Simulation summary

PBE predicts that an ultrathin sheet of WTe2 has an ionization potential of 4.7 eV.

LDA predicts that an ultrathin sheet of InGaSTe (180°-twisted bilayer, S-on-Ga stacking) (remark: doubtful) has an ionization potential of 5.0 eV.